We ran mBEEF on tetragonal Ti₂Nb₂Ru intermetallic (space group I4/mmm) and found that its heat of formation is -0.3 eV atom⁻¹. We ran PBEsol on Ca4AsSe2Cl (space group I4/mmm) and found that its elastic stiffness coefficient c33 is 84.02 GPa, its elastic stiffness coefficient c44 is 23.94 GPa, its νH is 0.227, its polycrystalline longitudinal elastic wave velocity vl is 4.975 km/s, its polycrystalline transverse sound velocity is 2.958 km/s and its Debye temperature derived from elastic moduli is 332.4 K. When B19 TiPt (space group Pmma) (strained +1.12% in shear between [100] and [010]) is calculated with PBEsol, the theoretical band gap is 0.0 eV. We ran PBEsol on orthorhombic Mo₃B₄ (molybdenum boride) (space group Immm) and found that its incompressibility is 326 GPa. We ran HISS+SOC on La2Ni3Ge (space group P-6m2) and found that its incompressibility is 92 GPa. We ran HSE06 on tetragonal SrMgZnGa₂ intermetallic (space group I4̄m2) (-0.75% isotropic strain within the (110) plane) and found that its frequency of the lowest Γ-point optical mode (negative values denote imaginary frequencies) is 91.82 cm^-1. We ran PBEsol on monoclinic Li₂HgGeS₂Te₂ (space group C2) (remark: doubtful) and found that its cell length a is 12.87 Å and its average nearest-neighbor distance at the 4-coordinate Li site is 2.557 Å. When monoclinic SnHfO₃ (tin hafnium oxide) (space group P2₁/m) is calculated with HSE06, the theoretical smallest valence-to-conduction band gap at the same k-point is 2.793 eV.